Computed values

When O-site vacancy in a low-density amorphous InGaZnO₄ model (5.53 g/cm³) (number of atoms: 168, sample index: 7, Fermi level: CBM, reference: ½O₂) is calculated with HISS (remark: a learned potential made the glass; not checked against measurements; corrected for the glass's own relaxation), the formation energy of the most favorable site in the 0 charge state is 2.92 eV.